DFT-HSE06 run on Rb2CdF2Cl2 (I4/mmm), at 1.5 GPa finished: calculated bandgap energy = 5.4 eV
HISS+SOC run on hexagonal calcium gold germanide CaAuGe (P6₃/mmc, hexagonal), same cell size and shape as CaPtGe finished: density of states N(E) averaged over approximately EF ± 0.2 eV = 0.574 states/eV per atom
DFT-r2SCAN run on tetragonal intermetallic ScHf₂Pt₃ (P4/mmm, tetragonal) finished: density of states N(E) averaged over approximately EF ± 0.2 eV = 0.719 states/eV per atom, intraband plasma frequency ωp (isotropic average) = 5.784 eV, basal-plane Drude plasma energy ħω_p = 6.317 eV, ρ × λ (directional average) = 8.761 10⁻¹⁶ Ω m², in-plane ρλ product = 7.556 10⁻¹⁶ Ω m², ρλ figure of merit for c-axis transport = 12.87 10⁻¹⁶ Ω m²
DFT-r2SCAN run on cubic CsYbCl₃ finished: mean atomic volume = 32 Å³ per atom
DFT-HSE06 run on cubic intermetallic Mn₂CoSn (F4̄3m, cubic), under biaxial strain of -1% in the (111) plane finished: calculated bandgap energy = 0.0 eV
WC run on rhombohedral intermetallic Cr₂MoRu (R3̄m, rhombohedral) (remark: doubtful: it includes the strain energy of another functional's geometry) finished: ΔHf = 0.2 eV atom⁻¹
DD-RSH-CAM run on chalcopyrite ZnSiSb₂, +1% biaxial strain in (100), no Poisson relaxation finished: calculated bandgap energy = 1.0 eV
DFT-r2SCAN run on tetragonal ordered Sn₀.₁₂₅Si₀.₈₇₅ (P4̄m2, tetragonal) finished: minimum optical phonon frequency ω_min at the Γ point (imaginary modes negative) = 82.75 cm⁻¹, direction-averaged lattice contribution to the thermal conductivity at 300 K = 48.15 W m⁻¹ K⁻¹, in-plane (⊥ c) lattice thermal conductivity at 300 K = 57.86 W m⁻¹ K⁻¹, κph ∥ c at 300 K = 28.74 W m⁻¹ K⁻¹, average lattice thermal conductivity of the isotopically pure crystal at 300 K = 52.52 W m⁻¹ K⁻¹